DFT results

Within DFT-r2SCAN, Ni4GaAl3 [R3] is found to have a Ni–Al nearest-neighbor distance of 2.39 angstrom and a Ni–Ga nearest-neighbor distance of 2.39 angstrom. tetragonal Pd₉Ti₂Ge [P4/mmm] was studied in DFT-r2SCAN, where its Ti–Pd nearest-neighbor distance equals 2.73 angstrom, its dNN(Pd–Pd) equals 2.74 angstrom and its Pd–Ge nearest-neighbor distance equals 2.75 angstrom. rhombohedral iron carbide (Fe₃C) [R3̄c] was studied in DFT-r2SCAN, where its Fe–C nearest-neighbor distance equals 1.93 angstrom. tetragonal OsFeEuP₂ [I4̄m2] was studied in DFT-r2SCAN, where its Fe–P nearest-neighbor distance equals 2.30 angstrom, its Os–P nearest-neighbor distance equals 2.30 angstrom and its Eu–P nearest-neighbor distance equals 3.18 angstrom. monoclinic C₄H₁₄MgN₂O₁₀P₂ [P2₁] was studied in r2SCAN+rVV10, where its Mg–O nearest-neighbor distance equals 2.03 angstrom. Within DFT-r2SCAN, TaNbFe2 [Fm-3m] is found to have a Nb–Fe nearest-neighbor distance of 2.66 angstrom and a Ta–Fe nearest-neighbor distance of 2.66 angstrom. Within DFT-r2SCAN, KDyW2O8 [C2/c] is found to have a W–O nearest-neighbor distance of 1.78 angstrom, a Dy–O nearest-neighbor distance of 2.27 angstrom and a K–O nearest-neighbor distance of 2.78 angstrom. Within DFT-r2SCAN, La5Rh2Ag2 [Cmce] is found to have a La–Rh nearest-neighbor distance of 2.94 angstrom and a La–Ag nearest-neighbor distance of 3.22 angstrom. triclinic MgCr₂O₁₀P₂ [P1] was studied in r2SCAN+U, where its P–O nearest-neighbor distance equals 1.52 angstrom, its Cr–O nearest-neighbor distance equals 1.72 angstrom and its Mg–O nearest-neighbor distance equals 1.96 angstrom. Within r2SCAN+rVV10, monoclinic C₇H₈O₅ [C2/c] is found to have a C–H nearest-neighbor distance of 1.09 angstrom and a C–O nearest-neighbor distance of 1.21 angstrom. orthorhombic Al₂Rb₂Si₃O₁₀ [Fdd2] was studied in DFT-r2SCAN, where its Si–O nearest-neighbor distance equals 1.61 angstrom, its Al–O nearest-neighbor distance equals 1.74 angstrom and its Rb–O nearest-neighbor distance equals 2.92 angstrom. monoclinic BVO (BiVO₄) [C2/c] was studied in DFT-r2SCAN, where its V–O nearest-neighbor distance equals 1.65 angstrom and its Bi–O nearest-neighbor distance equals 2.21 angstrom.